DFT results

r2SCAN gives Ni3Cu3Zn [P63/m] a states at the Fermi level per eV per atom of its element (Ni 3d) of 0.83, a states at the Fermi level per eV per atom of its element (Cu 3d) of 0.12 and a states at the Fermi level per eV per atom of its element (Zn 3d) of 0.009.
r2SCAN gives LaMgIn6 [P4/mmm] a states at the Fermi level per eV per atom of its element (La 5d) of 1.02, a states at the Fermi level per eV per atom of its element (La 4f) of 0.13, a states at the Fermi level per eV per atom of its element (In 5s) of 0.12 and a states at the Fermi level per eV per atom of its element (In 5p) of 0.42.
r2SCAN predicts that Hf3Cu2Al3 [Cmcm] has a states at the Fermi level per eV per atom of its element (Hf 5d) of 1.16, a states at the Fermi level per eV per atom of its element (Cu 3d) of 0.15 and a states at the Fermi level per eV per atom of its element (Al 3p) of 0.25.
r²SCAN+rVV10 predicts that In3Se4 [C2/m] has a states at the Fermi level per eV per atom of its element (In 5s) of 0.16, a states at the Fermi level per eV per atom of its element (In 5p) of 0.046 and a states at the Fermi level per eV per atom of its element (Se 4p) of 0.11.